First-principles data

Within HSE06 (partly with r2SCAN force constants) + T-matrix and Boltzmann transport, As at an interstitial site in germanium (defect charge -1, conc. 1E20 cm-3, temp. 300 K, relaxation-time approx., w/o free-carrier scattering) (remark: the same calculation in r2SCAN missed its lab check on dopants that give free carriers; from a small supercell, whose images affect the defect strongly) is found to have a frequency below which phonons carry 50% of the heat of 0.86 THz and a phonon mean-free-path threshold below which 50% of heat conduction occurs of 1400 nm.
Within r2SCAN + T-matrix and Boltzmann transport, substitutional As on the N site in gallium(III) nitride (q = +1, 1 unpaired spin, defect density 1e20 cm⁻³, RTA at 300 K without phonon-carrier scattering) (remark: this method missed its lab check on dopants that give free carriers; the defect's scattering is probably a little low; leaves out scattering by the defect's spin or reorientation; rough, as its electronic state depends on the k-points; sensitive to a small gap between the defect's levels) is found to have a frequency below which phonons carry 50% of the heat of 2.0 THz and a phonon mean-free-path threshold below which 50% of heat conduction occurs of 630 nm.